{"formula": "CrB on GaAs(001)", "xc": "r²SCAN with HSE06 band edges", "remark": "this method failed its lab check", "electron barrier [eV]": 0.46, "hole barrier [eV]": 0.77}